First-principles data

1. CaMn2P2 (P-3m1), spins ferromagnetic: DFT-PBE density of states N(E) averaged over approximately EF ± 0.4 eV 0.702 states/eV per atom, spin polarisation in the vicinity of the Fermi level 1.70 %, maximum spin magnetic moment on a single atom 1.710 μB
2. monoclinic MoWS₄ (Pm, monoclinic): GFN1-xTB (tight binding) density of states N(E) averaged over approximately EF ± 0.4 eV 0.335 states/eV per atom
3. monoclinic VTaTi₆C₄ (Cm, monoclinic), at 9 gigapascals: DFT-PBE density of states N(E) averaged over approximately EF ± 0.4 eV 0.620 states/eV per atom
4. monoclinic WNb₃O₈ (P2/m, monoclinic): PW91 density of states N(E) averaged over approximately EF ± 0.4 eV 0.441 states/eV per atom